Simulation summary

LDA run on Al2 In1 N7 Sb4 [R3m] finished: N(E) within ~0.4 eV of E_F = 0.268 states/eV per atom
r2SCAN run on BeCd3TeS3 [Amm2] finished: electron band mass = 0.18 m₀
r2SCAN run on Bi1 Nb2 Sb1 Ti2 [I4mm] finished: formation energy = -0.16 eV atom⁻¹
r2SCAN run on ZrSnSSe3, sheet finished: formation energy = -0.97 eV atom⁻¹
SG4 run on PbTi4O9 [C2] (remark: doubtful) finished: electron band mass = 4.12 m₀
LDA run on Cd1 Pb4 Se5 [I4/mmm], (110) plane strained biaxially by +2%, remaining dimensions unchanged finished: calculated electronic band gap = 0.35 eV
HSE06+BSE run on Mo2 O8 Zr1 [P-3m1], uniaxial strain ∥ [1-100]: +1% finished: E_b^exc of the direct-exciton ground state = 1.251 eV, E_opt (first bright exciton) = 3.668 eV, RI at 589 nm (incl. excitons) = 2.101
HSE06 run on Ca1 Cr1 H6 [R-3] (remark: doubtful: the cell is unstable against strain in DFT) finished: C11 = 81.92 GPa, C12 = 16.31 GPa, C13 = 26.16 GPa, C33 = 48.89 GPa, C44 = -13.53 GPa
DD-r2SCANH run on NaC9H7O7 [P-1] finished: calculated minimum vertical band gap = 6.296 eV
r2SCAN run on Co3 Pt5 [Pmm2] finished: net magnetization = 0.98 μ_B/atom
MACE-MPA-0 (machine-learned potential) run on CsYbS2 [P63/mmc] finished: formation energy = -1.29 eV atom⁻¹
r2SCAN run on As3 Ga6 P2 Sb1 [Cm], uniaxial strain ∥ [001]: +3% (remark: doubtful) finished: index of refraction n for 589 nm light = 4.039, 589 nm extinction coefficient = 1.372